Q: What does r²SCAN give for ZrTiO4 in Pnc2?
A: The hydrostatic piezoelectric coefficient dh is 13.8 pC/N, the minimum principal piezoelectric strain coefficient for a field along the polar axis is -7.4 pC/N, the maximum shear piezoelectric coefficient is 144.1 pC/N and the largest squared coupling factor of the thickness-shear mode is 50.1 %.

Q: What does r²SCAN give for CaAl4 in I4/mmm, #139?
A: The net spin moment is 0.0 μ_B/atom.

Task: estimate the r²SCAN result for CsNaLi3Cl5 in Pm, #6.
Answer: static k value 6

Q: What does r²SCAN give for B2 LiPd?
A: The ρ is 7.26 g/cm3, the decomposition energy (negative if stable) is 23 meV/atom, the cohesive energy (E_coh) is 3.23 eV per atom and the total density of states (TDOS) at EF is 0.28 per eV per atom.

Task: estimate the r²SCAN result for TmB2C2 in I4/mcm (remark: 4f moments left out).
Answer: net spin moment 0.0 μ_B/atom

Q: What does r²SCAN give for Sr2HfSnO6 in P21/c?
A: The volume per atom is 13 Å^3/atom.

Task: estimate the r²SCAN result for Li5PaO5 in C2/m, #12.
Answer: formation energy -2.6 eV per atom

Task: estimate the r²SCAN result for defect chalcopyrite CdIn2Te4.
Answer: electron effective mass m* 0.14 m_0
As measured, it has an electron mass of 0.15 m_e (approximate, thermoelectric power).

Q: What does r²SCAN give for CaNiZnSi2 in I-4m2, #119?
A: The ρph(300 K) along the best-conducting direction (r2SCAN) is 10.56 micro-ohm cm, the ρ_max/ρ_min over crystal directions in r2SCAN is 1.19, the phonon-limited resistivity at 77 K from the Ziman formula (r2SCAN) is 1.51 micro-ohm cm, the temperature coefficient of resistivity (TCR) due to electron-phonon scattering at 300 K, calculated with r2SCAN is 0.39 % per K, the Drude relaxation time at 300 K is 17.2 fs and the r2SCAN plasma frequency is 4.91 eV.

Q: What does at 1064 nm, r2SCAN carried to HSE06's gap by Miller's rule give for LiBH4 in Cc (wavelength: 1064)?
A: The maximum phase-matched effective nonlinear coefficient at 1064 nm is 0.00 pm/V, the d_eff²/n³ for phase-matched SHG at 1064 nm is 0.00 pm²/V², the powder SHG coefficient at 1064 nm is 0.30 pm/V and the maximum SHG coefficient d for parallel pump and harmonic polarizations at 1064 nm is 0.64 pm/V.

Q: What does r2SCAN with independent particles and r2SCAN's gap, where absorption reaches 1 per μm give for Na5As2H in R3m, #160?
A: The absorption onset (α = 1 μm⁻¹) is 1.00 eV.

Task: estimate the r2SCAN+rVV10 result for Y2C electride in R-3m.
Answer: largest site-resolved magnetic moment 0.02 μ_B, volume magnetization μ0M 0.05 T, magnitude of the spin polarization at the Fermi level 6 % and E(lowest non-FM order) − E(FM) 16 meV per magnetic atom